DFT results

adsorbate-free C54-TiSi2(001) with respect to amorphous SiO2 with 4.1 surface OH groups/nm², initial uptake of dicarbonyl(cyclopentadienyl)(ethyl)ruthenium with no inhibitor, precursor partial pressure 10 Pa
functional: transition-state theory on r2SCAN+rVV10 (no better than guessing on published processes)
remark: this method missed its lab check on sticking probabilities; first steps on ideal surfaces, not a film's selectivity; one patch of a glass that a learned potential made; the slab has a lower form; this approach missed its lab check on selectivity; uptake on SiO2 is rough; uptake on TiSi2(001) may be too high
orders of magnitude in uptake-rate ratio, TiSi2(001) over SiO2, at 150 °C: 6.3
orders of magnitude in uptake-rate ratio, TiSi2(001) over SiO2, at 250 °C: 6.1
orders of magnitude in uptake-rate ratio, TiSi2(001) over SiO2, at 350 °C: 5.9